Within PBEsol, Bi1 Fe2 O8 Sb1 (Immm) (remark: not the ground state; doubtful: the cell and its end members may not have kept one structure) is found to have an energy relative to the composition-weighted average of FeBiO₄ and FeSbO₄ in their Cmmm forms of 6.229 meV per atom.